First-principles data

We ran rev-vdW-DF2 on chd adsorbed on Ru(0001) precovered with 11.8 F per nm² (1.02 nm² cell, chd: 1,3-cyclohexadiene) (remark: includes a transfer of charge that depends on the cell, and is probably overstated) and found that its net Bader charge on the adsorbate is 0.65 e, its work function change on adsorption is -1.99 eV and its highest harmonic wavenumber of the adsorbate is 3113 cm-1.

When Ru(dmbd)(CO)3 adsorbed on Al-terminated RuAl(100) precovered with 14.9 Al per nm² (1.61 nm² cell, dmbd: 2,3-dimethylbutadiene) is calculated with rev-vdW-DF2 (remark: the surface itself rearranges; an adsorbed state may be short-lived; the layer is metastable), the net Bader charge on the adsorbate is -7.21 e and the work function change on adsorption is -0.23 eV.

When Ni(Me-amd)2 adsorbed on Ni/Si-terminated NiSi(111) precovered with 5.2 Cl per nm² (1.54 nm² cell, Me-amd: N,N'-dimethylacetamidinate) is calculated with rev-vdW-DF2 (remark: the layer rearranges into a higher form than its reference, and a lower one may exist; the search may have missed a lower arrangement of the layer), the net Bader charge on the adsorbate is -1.29 e, the work function change on adsorption is -1.49 eV and the highest harmonic wavenumber of the adsorbate is 3079 cm-1.

We ran rev-vdW-DF2 on SiHF2 bound to the Si-terminated (210) face of HfSi (unit cell with b < c < a) and found that its net Bader charge on the adsorbate is -0.67 e, its work function change on adsorption (one adsorbate per 1.07 nm²) is 0.41 eV and its highest harmonic wavenumber of the adsorbate is 2085 cm-1.

We ran rev-vdW-DF2 on SiBr2CH3 adsorbed on silicon-terminated ZrSi2(021) (lattice axes c < a < b) and found that its net Bader charge on the adsorbate is -0.32 e, its work function change on adsorption (one adsorbate per 0.92 nm²) is -0.36 eV and its highest harmonic wavenumber of the adsorbate is 3024 cm-1.

When H* on Al/Co-terminated CoAl(110) with 6.6 AlCl* per nm² (simulation cell of 0.91 nm² in the surface plane) is calculated with rev-vdW-DF2, the net Bader charge on the adsorbate is -0.38 e, the work function change on adsorption is -0.05 eV and the highest harmonic wavenumber of the adsorbate is 1226 cm-1.

We ran rev-vdW-DF2 on Si2H6 adsorbed on Si-terminated Mo3Si(110) precovered with 3.0 CO per nm² (1.35 nm² cell) (remark: an adsorbate has partly split) and found that its net Bader charge on the adsorbate is -0.49 e, its work function change on adsorption is -0.10 eV and its highest harmonic wavenumber of the adsorbate is 2118 cm-1.

We ran r²SCAN+rVV10 on O2 on clean TaC(100) (0.78 intact molecules per nm²) (remark: at best metastable, as a reacted form is lower in r2SCAN+rVV10) and found that its net Bader charge on the adsorbate is -1.15 e, its work function change on adsorption is 0.54 eV and its magnitude of the adsorbate's Hirshfeld spin moment is 0.00 μB.